First-principles data

[MACE-MPA-0 (machine-learned potential)] Li2HgSiS3Te (space group Cm): shear modulus (Hill average) = 14.89 GPa, Young's modulus (Hill average) = 38.43 GPa, Poisson's ratio (Hill average) = 0.291, longitudinal speed of sound in a polycrystal = 3.502 km/s, transverse speed of sound in a polycrystal = 1.903 km/s, elastic Debye temperature = 220.5 K
[PET-OMat-S (machine-learned potential)] MoPt3 (space group Pmmn), biaxially strained by -1.6% in the (100) plane: lowest optical phonon at the zone centre (negative if imaginary) = 78.00 cm⁻¹